Simulation summary

crystal	symmetry	case	method	C44 [GPa]	ν_VRH	longitudinal sound velocity vl (polycrystalline) [km/s]	vt (polycrystal) [km/s]	θD from the mean sound velocity [K]
V₂Cr₂GaSnC₂	No. 164	2/2 SL	PET-OMat-S (machine-learned potential)	75.55	0.261	5.988	3.406	486.2